Calculations on cubic In5Rh3Te2 (No. 217) with PBEsol yield a heat of formation of -0.36 eV per atom.

Calculations on Cs2Ni3C14Te4 (P6/m) with r2SCAN yield a heat of formation of -0.22 eV per atom.

With r2SCAN+rVV10, we obtain for Nd5CdTe4 (I4/m) a heat of formation of -1.44 eV per atom.

Calculations on cubic Be2CuIr (No. 225) with r2SCAN yield a heat of formation of -0.41 eV per atom.

Calculations on tetragonal MgMoN4Zr2 (No. 119) with PBEsol yield a heat of formation of -1.34 eV per atom.

Calculations on triclinic O3Rb2Ti (No. 2) with r2SCAN yield a heat of formation of -2.56 eV per atom.

Calculations on ZnV3O8 (C2/c) with r2SCAN+U yield a heat of formation of -2.28 eV per atom.

With r2SCAN, we obtain for orthorhombic Al4Ca7Ge6 (No. 65) a heat of formation of -0.59 eV per atom.